DFT results

At the PBE0 level, Bi4Se3S3 [P2/m] (remark: doubtful: it includes the strain energy of another functional's geometry) shows an excess enthalpy over a mechanical mixture of R-3m Bi2Se3 and R-3m Bi2S3 of 6.683 meV/atom.